First-principles data

With DFT-r2SCAN, we obtain for Cs2SrV4O12 [P4/mmm] a highest longitudinal-optic (LO) polar mode frequency of 1025 1/cm.
With r²SCAN and HSE06, we obtain for PtInF6 [P-1] a highest longitudinal-optic (LO) polar mode frequency of 620 1/cm.
Calculations on Bi2Cu2O2TeS [P4mm] with DFT-r2SCAN yield a highest longitudinal-optic (LO) polar mode frequency of 483 1/cm.
With DFT-r2SCAN, we obtain for Ag2SO4 [I-42m] a highest longitudinal-optic (LO) polar mode frequency of 1125 1/cm.
With DFT-r2SCAN, we obtain for rhombohedral BaTiO3 a highest longitudinal-optic (LO) polar mode frequency of 708 1/cm.
Calculations on UTiNb2O10 [Fddd] with DFT-r2SCAN yield a highest longitudinal-optic (LO) polar mode frequency of 1014 1/cm.
Calculations on Ti2O(PO4)2·2H2O [P-1] with DFT-r2SCAN yield a highest longitudinal-optic (LO) polar mode frequency of 3715 1/cm.
Calculations on LiLa2OsO6 [P21/c] with r²SCAN and HSE06 yield a highest longitudinal-optic (LO) polar mode frequency of 684 1/cm.
Calculations on Ba3SiO5 [P-43m] with DFT-r2SCAN yield a highest longitudinal-optic (LO) polar mode frequency of 914 1/cm.
Calculations on akimotoite (MgSiO3) [R-3] with DFT-r2SCAN yield a highest longitudinal-optic (LO) polar mode frequency of 949 1/cm.
With r²SCAN and r²SCAN+rVV10, we obtain for Pt2SnSe6 [C2/m] a highest longitudinal-optic (LO) polar mode frequency of 238 1/cm.
With DFT-r2SCAN, we obtain for Sr2LaF7 [P3m1] a highest longitudinal-optic (LO) polar mode frequency of 447 1/cm.
With r²SCAN+U and HSE06, we obtain for Ba6Mn5O15 [R32] a highest longitudinal-optic (LO) polar mode frequency of 692 1/cm.
Calculations on rock-salt ZnO [Fm-3m] with DFT-r2SCAN yield a highest longitudinal-optic (LO) polar mode frequency of 544 1/cm. In the lab, ZnO (wurtzite, P63mc) shows a zone-centre LO phonon of 574 cm⁻¹ (A1, bulk, Raman).
With r²SCAN+rVV10 and HSE06, we obtain for C8H10CoN4O6S2 [P-1] a highest longitudinal-optic (LO) polar mode frequency of 3522 1/cm.
With DFT-r2SCAN, we obtain for Ca4Hf4O11 [Pm] a highest longitudinal-optic (LO) polar mode frequency of 791 1/cm.
With DFT-r2SCAN, we obtain for ordered Ga0.25Al0.75N [Cm] a highest longitudinal-optic (LO) polar mode frequency of 883 1/cm.
With r²SCAN+U and HSE06, we obtain for K2FeF5 [Pnma] a highest longitudinal-optic (LO) polar mode frequency of 582 1/cm.
Calculations on Ba3MoN4 [Pbca] with DFT-r2SCAN yield a highest longitudinal-optic (LO) polar mode frequency of 861 1/cm.
With DFT-r2SCAN, we obtain for CsBO2 [R-3c] a highest longitudinal-optic (LO) polar mode frequency of 1475 1/cm.
With r²SCAN and r²SCAN+rVV10, we obtain for Sr2SiSe4 [Ama2] a highest longitudinal-optic (LO) polar mode frequency of 435 1/cm.
With r²SCAN and r²SCAN+rVV10, we obtain for AuSbS2 [C2/c] a highest longitudinal-optic (LO) polar mode frequency of 347 1/cm.
Calculations on NiGaO3 [P-1] with r²SCAN+U and HSE06 yield a highest longitudinal-optic (LO) polar mode frequency of 715 1/cm.
Calculations on SrTa2O6 [C2/m] with DFT-r2SCAN yield a highest longitudinal-optic (LO) polar mode frequency of 887 1/cm.